Simulation summary

With LDA on r2SCAN+rVV10 geometries, we obtain for an isolated slab with 6 metal-atom layers built from bulk P21/c HfO₂ in the (1̄11) orientation (bare, doped with 1 Ta for Hf and 1 N for O per 44 Å² cell, dopants in the second cation layer) (remark: the same calculation in r2SCAN+rVV10 missed its lab check) a segregation energy from the film's middle (negative if favorable) of -0.231 eV per Ta.